Calculated properties

Formula	Case	Method	Remark	Areal density of O(film)–Ru(electrode) contacts [per nm²]	d_min(O_film–Ru_electrode) [angstrom]	Average length of interfacial contacts between O atoms of the film and Ru atoms of the electrode [angstrom]	Areal density of Hf(film)–Ru(electrode) contacts [per nm²]	d_min(Hf_film–Ru_electrode) [angstrom]	Average length of interfacial contacts between Hf atoms of the film and Ru atoms of the electrode [angstrom]
shorted metal-ferroelectric-metal structure of Pca2_1 HfO2(111) with Ru(0001) as top and bottom electrodes	8 cation planes thick, hcp Ru strained to fit the film, abrupt single-domain model, polarization counted from cubic fluorite, at the interface that the polarization points away from	r²SCAN+rVV10	not checked against measurements	11.1	1.98	2.21	33.4	2.97	3.44